Simulation summary

Task: estimate the AK13 result for Ga2 O8 Sb1 Ta1 (Cmmm).
Answer: average electron effective mass 0.68 m0

Q: What does MGGAC give for Heusler Co$_{2}$FeSi (+3% axial strain along [111] at fixed cross-section)?
A: The magnetic moment per atom is 1.5 μ_B/atom.
Experiment gives unstrained Co2FeSi (Fm-3m) a saturation moment per atom of 1.49 μB.

Task: estimate the MACE-MPA-0 (machine-learned potential) result for Mo1 Pd1 Ti2 (P4/mmm) (remark: without LO-TO splitting).
Answer: highest Γ-point phonon frequency 263 1/cm

Q: What does PBEsol give for Co1 Cu3 (P4/nmm)?
A: The VRH-averaged elastic modulus E is 188.0 GPa, the elastic stiffness c11 is 304.6 GPa, the elastic stiffness c12 is 78.20 GPa, the elastic stiffness c13 is 156.6 GPa, the elastic stiffness c33 is 225.4 GPa and the elastic stiffness c44 is 105.2 GPa.

Q: What does LAK give for O8 P1 Sc2 V1 (I$\bar{4}$m2) (at a pressure of 6 GPa)?
A: The V/N is 11 Å3/atom.

Task: estimate the PET-OMAD-S (machine-learned potential) result for N5 V1 Zr4 (R$\bar{3}$m).
Answer: bulk modulus B$_{0}$ 250 GPa

Q: What does r2SCAN give for Ca1 Pd1 Sr3 (I4mm)?
A: The ΔE$_{f}$ is -0.3 eV per atom.

Task: estimate the MACE-MPA-0 (machine-learned potential) result for ordered Mg$_{0.25}$Cd$_{0.75}$Te$_{0.25}$Se$_{0.75}$ (R3m).
Answer: elastic stiffness c44 11.83 GPa, ν$_{VRH}$ 0.340, isotropic aggregate V$_{P}$ 3.422 km s⁻¹, transverse wave speed c$_{T}$ in a polycrystalline solid 1.686 km s⁻¹ and Debye temperature from elastic constants 179.3 K

Q: What does TM give for Al12 V1 (Im$\bar{3}$)?
A: The mean density of states in a window of roughly ±0.4 eV centred on E$_{F}$ is 0.531 states/eV per atom.

Q: What does PBEsol give for Cr1 Ni1 (P4/mmm) (same cell size and shape as CrPt)?
A: The average distance from each atom to its closest neighbor is 2.653 Å and the ⟨d$_{NN}$⟩ (Ni site, 12-fold coordination) is 2.667 Å.

Task: estimate the r²SCAN+D3(BJ) result for C$_{2}$H$_{3}$N (P2$_{1}$/c) (at a pressure of 1.5 GPa) (remark: doubtful).
Answer: hole effective mass (harmonic mean over directions) 3.675 m0

Q: What does HSE06 give for Au1 Mn2 Rh1 Sb2 (P$\bar{4}$m2)?
A: The mean density of states in a window of roughly ±0.2 eV centred on E$_{F}$ is 0.272 states/eV per atom, the spin polarisation in the vicinity of the Fermi level is 31.60 % and the largest on-site spin moment is 4.310 μ_B.